1. N vacancy with added F near the interface of SiO2 on the polar faces of GaN, 1.3 Å deep in GaN, interface 1, Ga-face (0001) GaN/SiO₂: DFT-HSE06 (remark: one site in one model; the defect moves or rebonds away from this site; includes a wider rearrangement of the stack; its rebonding leaves an atom further out short of a bond; its depth differs with its charge; not checked against measurements) binding energy (positive if bound) relative to a free F atom (charge +2 before and after) 4.49 eV, binding energy (positive if bound) relative to a free F atom (Fermi level at the VBM of GaN) 2.44 eV, binding energy (positive if bound) relative to a free F atom (Fermi level at mid-gap of GaN) 4.05 eV
2. (Al_Ga + F) near the a-SiO₂/a-InGaZnO₄ interface (model 2), a-InGaZnO₄ side of interface 1, d = 6.4 Å: DFT-HSE06 (remark: one site in one model; includes a wider rearrangement of the stack; an unsure charge correction; its depth differs with its charge; not checked against measurements) binding energy (positive if bound) relative to a free F atom (Fermi level at the VBM of amorphous InGaZnO4) 5.11 eV
3. a C dangling bond (backed by three Si) with added F near the interface of SiO2 on the polar faces of 4H-SiC (model 3), 0.9 Å into the 4H-SiC from interface 2, the C face, (000-1), of 4H-SiC against SiO2: DFT-HSE06 (remark: one site in one model; the site was built around H, so may be tight; a lower structure may be missing; a nearby site is lower; a lower state of another sort isn't counted; not checked against measurements) binding energy (positive if bound) relative to a free F atom (charge -1 before and after) 2.11 eV
4. V_O + F near the interface of a-HfO₂ on a-InGaZn₄O₇, a-HfO₂ side of interface 1, d = 1.8 Å: HISS (remark: one site in one model; the defect moves or rebonds away from this site; a lower structure may be missing; not checked against measurements) binding energy (positive if bound) relative to a free F atom (Fermi level at the VBM of amorphous InGaZn4O7) 1.06 eV, binding energy (positive if bound) relative to a free F atom (Fermi level at mid-gap of amorphous InGaZn4O7) 2.76 eV, binding energy (positive if bound) relative to a free F atom (Fermi level at the CBM of amorphous InGaZn4O7) 4.46 eV